Simulation summary

compound; system; functional; remark; result
SiN(CH3)2 adsorbed on the Si-terminated NbSi2(10-12) surface; -; RPBE//rev-vdW-DF2; the same calculation in rev-vdW-DF2 missed its lab check; energy of formation from CH4(g), NH3(g), SiH4(g) and H2(g) 1.41 eV
cyclo[CH2CH2CH2CHCHCH] on Ru/Si-terminated RuSi(110) in the CsCl structure type; -; RPBE//rev-vdW-DF2; the same calculation in rev-vdW-DF2 missed its lab check; formation energy relative to CH4(g) and H2(g) 6.97 eV
peroxide defect (q = +2) formed by hole self-trapping in amorphous Ga-Zn oxide with Ga:Zn = 1:2; on atoms up to a few Å from an O site at the VB top, whose original bonds to Zn measured 1.86, 1.87 and 1.87 Å, Fermi level at the CB bottom, compared with the defect-free film; r2SCAN; "a learned potential made the glass; not checked against measurements, and a related check on crystals missed; one site in one model; the holes would rather be in the valence band"; E_form, charge state +2 4.31 eV
O vacancy near the interface of SiO2 on polar GaN surfaces; Ga-face (0001) GaN/a-SiO2 interface 1, site 4.4 Å into the SiO2, bonded to 2 Si, EF = E_VBM of GaN, μ from O2 molecules; HISS; "one site in one model; the defect moves or rebonds away from this site; not converged with the cell's size; not checked against measurements"; E_form(q = +2) -2.36 eV
F_O defect in a-In-Ga-Zn-O with a cation ratio of In:Ga:Zn = 2:1:3; site: O, original coordination: 2 Zn (1.88, 1.92 Å) + 1 In (2.04 Å), Fermi level: CBM, reference states: ½F2 and ½O2; r2SCAN; "a learned potential made the glass; not checked against measurements; one site in one model; in a larger cell the conduction band may take its electrons"; E_form, charge state -1 0.51 eV
peroxide O-O bond arising from self-trapping of holes (net charge +2) in amorphous In-Ga-Zn-O with [In]:[Ga]:[Zn] = 2:1:2; located within a few Å of an O atom contributing to the VBM, whose bonds were originally 1.85 and 1.90 Å to Zn and 2.11 Å to In, εF at the CBM, relative to the defect-free host; HSE06 (relaxed in HSE06); "a learned potential made the glass; not checked against measurements, and a related check on crystals missed; one site in one model; the glass itself moved as HSE06 relaxed it"; E_form, charge state +2 2.51 eV
P2 on the (111) surface of iridium; -; rev-vdW-DF2; this method missed its lab check; formation energy relative to PH3(g) and H2(g) -3.53 eV
O2_i molecule in a-In-Ga-Zn-O at an In:Ga:Zn atomic ratio of 3:2:1; site next to a void, relaxing at q = 0 to triplet O2 with no O–metal bonds, Fermi level at the CBM, referenced to gas-phase O2; HISS; "a learned potential made the glass; not checked against measurements, and a related check on crystals missed; without dispersion; one site in one model; includes a lasting rearrangement of the glass"; E_form, charge state -2 -0.45 eV
interstitial O2 molecule in a-InZnO with In:Zn = 5:1; at a site beside a void where it rests at charge 0 as a triplet O2 molecule, with O bonded to In at 2.65 Å, and O bonded to In at 2.54 Å, Fermi level at the conduction band minimum, against O2 gas; r2SCAN; "a learned potential made the glass; not checked against measurements, and a related check on crystals missed; without dispersion; one site in one model"; "E_form, charge state 0 0.57 eV; E_form, charge state -1 0.07 eV; E_form, charge state -2 0.50 eV"
interstitial O in amorphous Ga2O3; at a site where it rests at charge 0 as a peroxide ion, with O bonded to Ga at 1.95 Å, Ga at 2.10 Å, and O bonded to Ga at 1.93 Å, Ga at 2.01 Å, Fermi level at the conduction band minimum, against ½O2; r2SCAN; "a learned potential made the glass; not checked against measurements, and a related check on crystals missed; a single hole may be bound too weakly; one site in one model"; E_form, charge state -1 -0.90 eV
SiCH2CHCH2 on Ni-terminated delta-Ni2Si(100) (axes b < a < c); -; rev-vdW-DF2; this method missed its lab check; formation energy relative to CH4(g), SiH4(g) and H2(g) 1.15 eV
CH3CNHC adsorbed on Ru(0001); -; RPBE//rev-vdW-DF2; the same calculation in rev-vdW-DF2 missed its lab check; formation energy relative to CH4(g), NH3(g) and H2(g) 4.45 eV
interstitial F in amorphous InGaZnO4 (cooled at 270 K/ps); at a site where it rests at charge -1 as a fluoride ion, with F bonded to Ga at 2.06 Å, In at 2.21 Å, Fermi level at the conduction band minimum, against ½F2; r2SCAN; "a learned potential made the glass; not checked against measurements; one site in one model; includes a lasting rearrangement of the glass"; E_form, charge state -1 -3.14 eV
CH3CH2CH2 adsorbed on Si-terminated CoSi2(111); -; r²SCAN+rVV10//rev-vdW-DF2; the same calculation in rev-vdW-DF2 missed its lab check; formation energy relative to CH4(g) and H2(g) 1.39 eV
cyclo[CCCH2CHCHCHCHCH](ads) on Cu(111); -; optB88-vdW//rev-vdW-DF2; the same calculation in rev-vdW-DF2 missed its lab check; formation energy relative to CH4(g) and H2(g) 10.17 eV
chlorine substituting for oxygen in amorphous gallium zinc oxide with Ga:Zn = 1:5; O site originally coordinated by Ga (1.82 Å) and three Zn (1.94, 2.07, 2.11 Å), EF at the CBM, referenced to ½Cl2 and ½O2; HSE06; "a learned potential made the glass; not checked against measurements; one site in one model; the ion has left its site, so it's more like an interstitial near a neutral vacancy"; E_form, charge state -1 2.28 eV